Simulation summary

Calculations on rhombohedral AsCl3Na2Sr2 (space group R-3m) with HSE06 yield a theoretical VBM–CBM gap of 1.55 eV. With r2SCAN, we obtain for AgIn5S8 (space group F-43m) a shear elastic modulus of 22 GPa and an elastic modulus (E) of 61 GPa.